* KBiSeTe (R3m): PET-MAD-S 1.6 (machine-learned potential) average volume per atom 34 Å³ per atom
* Ti₂Ta₂Ru (No. 139), same cell size and shape as Ti₂Mo₂Ru: mBEEF DOS within ~0.2 eV of EF 0.982 states/eV per atom